First-principles data

| Formula | Symmetry | Case | Method | Remark | Result |
|---|---|---|---|---|---|
| clean (-111) face of HfO₂ in the monoclinic phase | - | F atom (bonded to C, and to Hf of the surface) of intact adsorbed CHF3, coverage 0.76 per nm² | r2SCAN ΔSCF on r2SCAN+rVV10 geometries | not checked against measurements | core-level F 1s binding-energy shift (relative to F bonded to C in gaseous CHF3) -0.72 eV; initial-state part of the F 1s shift (relative to F bonded to C in gaseous CHF3) 1.11 eV; final-state (screening) part of the F 1s shift (relative to F bonded to C in gaseous CHF3) -1.83 eV |
| S/Al(111) (single adatom) | - | - | r2SCAN+rVV10 | not checked against measurements | adsorption energy from the free atom (negative if bound) -5.212 eV |
| the aqueous cleavage of the Ge-O bond of GeH(SiH3)2-OH (a cluster model of SiGe) by HF2⁻ | - | 3 further explicit waters, etchant at 1 mol/L, associative path | LC-ωPBE-D3(BJ)/SMD//B3LYP-D4 | this method missed its lab check | Gibbs energy barrier at 25 °C (largest rise from the reactants or any minimum reached first) 45.2 kJ/mol; log10 of the Eyring rate per bond in s⁻¹ (25 °C, 1 mol/L of etchant) 4.9 |
| amorphous In-Ga-Zn oxide (In:Ga:Zn = 3:1:2) | - | Ga atom (with a share of the trapped electrons; neighbours O at 1.92, 1.94 and 2.05 Å; nearest metal In at 2.87 Å; 2.45 Å from the defect) at interstitial H (charge -1; as a hydroxyl; nearest metals Ga at 2.4 Å, Ga at 2.5 Å, In at 2.6 Å, In at 2.7 Å and Zn at 3.2 Å) | r2SCAN | such values missed their lab check; a learned potential made the glass; it may ionize in a larger cell; metals trap two of the electrons, and in HSE06 such forms are almost never as stable as charge +1 | quadrupole coupling C_Q of ⁷¹Ga 14.2 MHz; field-gradient asymmetry η 0.14 |
| surface-fluorinated β-Ga₂O₃(010), 11.6 F nm⁻² | - | ligand transfer F* + TiCl4 → Cl* + TiFCl3, which hands Cl to a top Ga atom (originally bonded to 3 F and 2 O; already with 1 Cl in place of as many F), 1.37 nm² cell | RPBE//r2SCAN+rVV10 | not checked against measurements; the surface is metastable, as it has a lower form | energy of the most strongly bound state found (relative to the separated reactants) -0.24 eV |
| bare InP(110) | - | Si atom (bonded to 2 N and 2 C) of intact adsorbed SiMe2(NMe2)2, coverage 0.68 per nm² | PBEsol ΔSCF on r2SCAN+rVV10 geometries | its lab check passed, but had no case like this | core-level Si 2p3/2 binding energy (from the vacuum level of the adsorbate-free surface, calibrated to one measured line) 106.17 eV |
| nitrogen vacancy (V_N) in the vicinity of the Al₂SiO₅/GaN(0001) interface | - | 0.8 Å into the GaN from interface 2, the N face, (000-1), of GaN against Al2SiO5, at a site bonded to 3 Ga + 1 Si, Fermi level at the VBM of GaN, against N2 molecules | HSE06 | one site in one model; not converged with the cell's size; not checked against measurements | formation energy (charge -3) 15.27 eV |
| gas-phase dissociative ionization e⁻ + La(NMe2)2(OH) → La(NMe2)2⁺ + OH + 2 e⁻ | - | - | r2SCAN-D4//ωB97X-D3(BJ) | not checked against measurements | thermochemical threshold energy at 0 K 9.61 eV |
| amorphous Ga-Zn oxide (Ga:Zn = 1:1) | - | O atom (bonded to 1 Ga and 2 Zn; 2.90 Å from the defect) at an O vacancy holding one H (charge +1; as H on metal; the missing O was bonded to 1 Ga and 2 Zn; nearest metals Zn at 1.7 Å, Zn at 2.0 Å, Ga at 2.9 Å, Ga at 3.0 Å and Ga at 3.4 Å) | LAK on r2SCAN geometries | such values missed their lab check; a learned potential made the glass | quadrupole coupling C_Q of ¹⁷O 4.58 MHz |
| 4H-SiC | P63mc | W on C's site, 4H polytype, hexagonal (h) C site, charge +2, W relaxed off the site, like an interstitial beside a vacancy, no free-carrier scattering, 1e20 defects/cm³, averaged over directions | r2SCAN + T-matrix and Boltzmann transport | this method missed its lab check on dopants that give free carriers; the defect's scattering is probably a little low | lattice thermal conductivity at 300 K (with only the defect's force-constant change) 149 W/(m K) |
| rhombohedral LaAlO₃ | - | Cu_Al center, net spin 1 μB at charge -1 and 0 μB at charge -2 | r2SCAN | from an extrapolated curve; such barriers missed their lab check, and real ones can be far lower | classical capture barrier from the configuration-coordinate curves (hole capture at charge -2) 1.38 eV |
| one Si atom replacing C in the vicinity of the Al₂O₃/4H-SiC(0001) interface | - | 3.2 Å into the 4H-SiC from interface 2, the C face, (000-1), of 4H-SiC against Al2O3, at a site bonded to 4 Si | HSE06 | one site in one model | net spin moment (charge state +2) 0.00 μB; length of the Si atom's shortest bond, to Si (charge state +2) 2.193 Å; intrinsic atomic orbital (IAO) charge of the Si atom (charge state +2) -0.04 e |
| short-circuited TiN(111)/Hf₀.₅Zr₀.₅O₂(001)/TiN(111) capacitor with a polar Pca2_1 film and Ti-terminated electrodes | - | 8 cation planes thick, ordered alloy, rock-salt TiN strained to fit the film, abrupt single-domain model, polarization counted from cubic fluorite, with W in place of all the outermost cations and 1 O added for each outermost cation at its top interface, polarized toward the top interface | TASK on r2SCAN+rVV10 geometries | not checked against measurements; sensitive to spin | out-of-plane electric field in the film (negative if it opposes the polarization) 7.3 MV/cm |
| amorphous InGaZnO4 (cooled at 270 K/ps) | - | O atom (neighbours In at 2.06 Å (which has 4 O), In at 2.09 Å (6 O), Zn at 2.14 Å (5 O); 3.47 Å from the defect) at an O vacancy with one H 3.0 Å away (charge 0; as H on metal; the missing O was bonded to 1 In, 1 Ga and 1 Zn; the metals nearest to the vacant site are Zn at 1.7 Å, In at 2.1 Å, Ga at 2.5 Å, Zn at 3.2 Å and Zn at 3.5 Å) | LAK on r2SCAN geometries | not checked against measurements; a learned potential made the glass; this form is never the stable one in HSE06 | isotropic ¹⁷O hyperfine coupling -69.0 MHz; principal ¹⁷O hyperfine value (smallest in size) -48.0 MHz; principal ¹⁷O hyperfine value (middle in size) -49.0 MHz; principal ¹⁷O hyperfine value (largest in size) -110 MHz |
| reaction Al(C2H5)3Cl* + TiCpCl2* → Ti(C2H5)CpCl2* + Al(C2H5)2Cl* on Al-terminated Al3Ti(110) | - | - | RPBE//rev-vdW-DF2 | only an estimate, as no saddle converged | activation barrier from the separately adsorbed reactants 1.71 eV |
| H-terminated Ge(111) (one H per top-layer Ge atom) | - | C atom (in C6H18HfN3; bonded to 3 H and N; one of 6 alike) of the adsorbed product of the step Ge-H* + Hf(NMe2)4 → Ge-Hf(NMe2)3* + HNMe2, coverage 0.80 per nm² | r2SCAN ΔSCF on r2SCAN+rVV10 geometries | not checked against measurements; the product may have lower forms | core-level C 1s binding-energy shift (relative to C bonded to 3 H and N in gaseous Hf(NMe2)4, a mean over 8 such atoms) -0.12 eV; initial-state part of the C 1s shift (relative to C bonded to 3 H and N in gaseous Hf(NMe2)4, a mean over 8 such atoms) 1.00 eV; final-state (screening) part of the C 1s shift (relative to C bonded to 3 H and N in gaseous Hf(NMe2)4, a mean over 8 such atoms) -1.12 eV |